Simulation summary

crystal & symmetry & system & theory & remark & result \\
\hline
the gas-phase protolysis SiCl(CH3)3 + HI → SiClI(CH3)2 + CH4 & - & - & ωB97M-V//ωB97X-D3(BJ) & - & ΔH of reaction at 298 K -79.0 kJ mol⁻¹; Gibbs free energy of reaction at 100 °C and 1 bar -79.6 kJ mol⁻¹; Gibbs free energy of reaction at 200 °C and 1 bar -79.4 kJ mol⁻¹; Gibbs free energy of reaction at 300 °C and 1 bar -79.1 kJ mol⁻¹; Gibbs free energy of reaction at 400 °C and 1 bar -78.6 kJ mol⁻¹ \\
gas-phase ligand-exchange TS for CuI + SiCl$_{4}$ → CuCl + SiCl$_{3}$I & - & singlet path & ωB97X-D3(BJ) & - & length of the Cu-I bond being cleaved 2.36 angstrom; Mayer bond order of the scissile copper–iodine bond 1.01; length of the Si-Cl bond being cleaved 3.04 angstrom; Mayer bond order of the scissile silicon–chlorine bond 0.15; length of the developing copper–chlorine bond 2.07 angstrom; Mayer bond order between the bond-forming Cu and Cl atoms 0.94 \\
oxidative addition RuH$_{2}$(PF$_{3}$)$_{3}$(g) + SiH$_{2}$Cl$_{2}$(g) → RuH$_{2}$(SiH$_{2}$Cl)Cl(PF$_{3}$)$_{3}$(g) & - & - & PW6B95-D3(BJ)//ωB97X-D3(BJ) & the same calculation in ωB97M-V missed its lab check on activation energies & activation enthalpy at 298 K relative to the separated reactants on the singlet surface -29.3 kJ mol⁻¹ \\
bare W(110) surface & - & C atom (bonded to 3 H and C) of intact adsorbed RuCpEt(CO)2, coverage 0.88 per nm² & r²SCAN on r²SCAN+rVV10 geometries & - & Bader charge on C in the ground state 0.01 e; Bader charge of C with the core hole (hole charge included) -1.12 e; change in adsorbate Bader electron population from the ground state to the core-hole state (overestimates electron transfer) 0.61 \\
SiH$_{2}$Cl on PF$_{3}$-covered, Si-terminated Mo$_{3}$Si(110) (PF$_{3}$ coverage 3.7 nm⁻²) & - & 1.35 nm² cell & rev-vdW-DF2 & - & q$_{Bader}$(ads) -0.20 e; Δφ on adsorption 0.05 eV; highest harmonic vibrational frequency of the adsorbate 2107 1/cm \\
quartz-type GeO$_{2}$ & - & Ge-site Mg, net spin 4 μB at charge +2 and 3 μB at charge +1, in a metastable form at charge +2 and +1 & DD-r²SCAN & the same atoms are lower as another defect; such barriers missed their lab check, and real ones can be far lower & ΔE$_{b}$ for hole capture, q = +1 (classical, from potential energy curves along the configuration coordinate) 0.07 eV; Marcus barrier for hole capture in charge state +1 0.05 eV \\
amorphous gallium zinc oxide with an atomic Ga:Zn ratio of 2:1 & - & Ga atom (bonded to 4 O; 3.55 Å from the defect) at an O vacancy holding one H (charge +1; as H on metal; the missing O was bonded to 2 Ga and 1 Zn; nearest metals Ga at 1.7 Å, Zn at 2.0 Å, Ga at 2.5 Å, Zn at 2.9 Å and Ga at 3.1 Å) & HSE06 on r²SCAN geometries & such values missed their lab check; a learned potential made the glass; includes a lasting rearrangement of the glass & nuclear quadrupole coupling constant C_Q of ⁷¹Ga 11.2 MHz \\
CH$_{3}$CH$_{2}$I* → CH$_{3}$CHI* + H* on Ru(0001) precovered with 4.9 I/nm² & - & 1.02 nm² cell & rev-vdW-DF2 & - & r(C···H) of the scissile bond in the transition structure 1.52 angstrom; magnitude of the TS imaginary frequency with the slab atoms held fixed 963 1/cm; net Bader charge on the adsorbate in the activated complex -0.10 e; ZPE correction to the forward barrier -0.18 eV \\
clean wurtzite ZnO(10$\bar{1}$0) & - & band of the Zn-O stretch of O bonded to Hf and three Zn (mixed with the motion of the slab's own bonds; one mode per cell) at the reacting site after the step HfCl4 → HfCl3* + Cl*, 1.3 nm² cell & DFT (PBEsol) & not checked against measurements; the product may have lower forms; less sure, as it couples to atoms that were held & infrared intensity per cell for polarization perpendicular to the surface 0.0 km/mol \\
InGaZnO$_{4}$ & P2/m & pair made of a Zn-on-Ga antisite and In-site Hf, Ga and Zn ordered in rows, charge +1, spin 1/2, on the In site with 6 O at a mean 2.19 Å, about Cs symmetry, nucleus: Zn with 4 O at 1.96 to 1.99 Å, part of the defect, 2.64 Å from the atom with the most spin & DD-PBE0 on HSE06 geometries & the isotropic part lacks core polarization & a$_{iso}$(⁶⁷Zn) -12.0 MHz; ⁶⁷Zn anisotropic hyperfine constant b (A∥ = a + 2b) 1.15 MHz \\
HfSiO4 & I41/amd & P on Si's site next to a vacancy of O, charge 0, spin 1/2, about Cs symmetry, nucleus: O with 1 P at 1.64 Å and 2 Hf at 2.14 to 2.24 Å, 4.3 Å from the atom with the most spin, mean of 2 alike & hybrid DFT (HSE06) & this charge is never the stable one & integrated p spin density inside the atomic PAW sphere 0.019 electrons \\
Si,Ti co-doped antipolar orthorhombic Pbca HfO$_{2}$ with 6.25% Si and 6.25% Ti on the cation sites & - & stress-free, one quasi-random Hf28Si2Ti2O64 cell & DFT-LDA & not checked against measurements & pseudocubic short-axis length 4.906 angstrom; intermediate pseudocubic lattice parameter 4.985 angstrom; maximum pseudocubic lattice parameter 5.126 angstrom \\
TiSi$_{2}$ & Cmcm & Si-site Ta, the lowest of the inequivalent sites & PBEsol on r²SCAN geometries & not checked against measurements & solution energy of Ta relative to bulk Ta and bulk Si 1.41 eV \\
hydroxylated α-Al2O3(0001), with 15.3 bridging OH per nm² & - & band of the symmetric Al-O stretch of OH bonded to two Al and Hf (mixed with the symmetric Hf-O stretch of OH bonded to Hf; one mode per cell) at the reacting site before the step O-H* + O-Hf(OH)3* → (O)2Hf(OH)2* + H2O (earlier: HfCl4 binds at O-H and loses Cl as HCl, then H2O replaces the grafted group's Cl with OH, releasing HCl (three times)), 1.4 nm² cell & DFT (PBEsol) & not checked against measurements; less sure, as it couples to atoms that were held & infrared intensity per cell for polarization perpendicular to the surface 1.5 km/mol \\
In-Ga-Zn oxide (amorphous, 3:2:1 metal atomic ratio) & - & O atom (neighbours Ga at 1.83 Å (which has 4 O), In at 2.08 Å (5 O), In at 2.23 Å (6 O); 2.41 Å from the defect) at an O vacancy holding one H (charge -1; as H on metal; the missing O was bonded to 2 In and 2 Ga; nearest metals Ga at 1.7 Å, Ga at 1.9 Å, In at 2.9 Å, In at 3.4 Å and In at 3.4 Å) & LAK on r²SCAN geometries & such values missed their lab check; a learned potential made the glass; it may ionize in a larger cell; metals trap two of the electrons, and in HSE06 such forms are almost never as stable as charge +1; includes a lasting rearrangement of the glass & ¹⁷O C_Q 5.20 MHz; EFG asymmetry parameter η 0.33 \\
Ga on Hf's site near the interface of amorphous HfO2 on amorphous InGa3Zn2O8 & - & 1.7 Å into the amorphous HfO2 from interface 1, at a site bonded to 5 O & hybrid DFT (HSE06) & one site in one model; shallow levels aren't counted & stable defect charge at E$_{F}$ − E$_{V}$ = 0, with E$_{V}$ that of a-InGa$_{3}$Zn$_{2}$O$_{8}$ 0.00 e; stable charge state with the Fermi level at the conduction band minimum of a-InGa$_{3}$Zn$_{2}$O$_{8}$ -1 e \\
CH$_{3}$CHCH$_{2}$* → CH$_{2}$CHCH$_{2}$* + H* on Si-terminated IrSi(011) (b < a < c) with 5.1 Cl nm⁻² preadsorbed & - & 1.57 nm² cell & harmonic transition-state theory on RPBE//rev-vdW-DF2 & the layer rearranges into a higher form than its reference, and a lower one may exist; any barrier to entering the layer is left out & log10 γ (reaction probability per gas-phase collision with the surface, no blocking by the layer, 300 °C) -16.4 \\
antimonselite (Sb$_{2}$Se$_{3}$) & - & Se-site S, on the 4c site with 3 Sb neighbours at a mean 2.76 Å, with the pure elements as reservoirs & rev-vdW-DF2 with HSE06 band edges & not checked against measurements & midgap formation energy -0.04 eV; most stable charge state with the Fermi level at midgap 0.00 e \\
one adsorbed Hf atom on the bare (10$\bar{1}$0) surface of AlN & - & - & r²SCAN+rVV10 & this method missed its lab check on metal adatoms; the adatom is metastable, as it's lower once it enters or rearranges the surface & adatom adsorption energy, E$_{ads}$ = E(slab+atom) − E(slab) − E(atom) -4.991 eV \\
[Sn(C$_{2}$H$_{7}$O$_{7}$P$_{2}$)(H$_{2}$O)$_{4}$]⁺ in aqueous solution & - & roughly square pyramidal, singlet, ligand bound by 1 phosphoryl O, protonated at alcohol O and phosphoryl O ×3; ligand, in any protonation state: 1-hydroxyethane-1,1-diphosphonate & B3LYP-D4/C-PCM with no outer waters & - & oxygen–hydrogen bond length for the most positive hydrogen 0.974 angstrom; vibrational ZPE 566.4 kJ mol⁻¹; CN of Sn 5 \\
alpha-GaN & - & pair made of a N interstitial and Ga-site Sc, charge -1 & DFT (r2SCAN) & - & Bader effective charge of an individual N atom at a distance of 4.1 Å from the defect center -1.61 e; Bader effective charge of an individual Ga atom at a distance of 4.1 Å from the defect center 1.60 e \\
Ta$_{2}$C & P$\bar{3}$m1 & C-site Zn, rich limits set by the pure elements or spontaneous vacancies, ignoring other compounds & RPBE on r²SCAN geometries & not checked against measurements & solution energy of Zn under Ta-rich conditions, relative to bulk Zn 4.14 eV; solution energy of Zn under C-rich conditions, relative to bulk Zn 6.12 eV \\
bimolecular gas-phase insertion step GeH$_{2}$ + SiCl$_{4}$ → GeH$_{2}$ClSiCl$_{3}$ & - & - & transition-state theory with Eckart tunneling on ωB97M-V//ωB97X-D3(BJ) & this method missed its lab check on rates; may be far slower at low pressure & decadic logarithm of the reaction rate constant in cm³ per molecule per second at 100 °C in the high-pressure limit -15.8; decadic logarithm of the reaction rate constant in cm³ per molecule per second at 200 °C in the high-pressure limit -15.3; decadic logarithm of the reaction rate constant in cm³ per molecule per second at 300 °C in the high-pressure limit -15.0; decadic logarithm of the reaction rate constant in cm³ per molecule per second at 400 °C in the high-pressure limit -14.7 \\
amorphous Ga2O3 & - & Ga atom (with a share of the trapped electrons; neighbours O at 1.94, 1.96, 2.02 and 2.02 Å; nearest metal Ga at 2.42 Å; 3.49 Å from the defect) at an O vacancy holding one H (charge -1; as H on metal; the missing O was bonded to 3 Ga; nearest metals Ga at 1.9 Å, Ga at 2.0 Å, Ga at 2.2 Å, Ga at 3.0 Å and Ga at 3.2 Å) & DFT (r2SCAN) & such values missed their lab check; a learned potential made the glass; metals trap two of the electrons & nuclear quadrupole coupling constant C_Q of ⁷¹Ga -15.0 MHz; EFG asymmetry parameter η 0.45 \\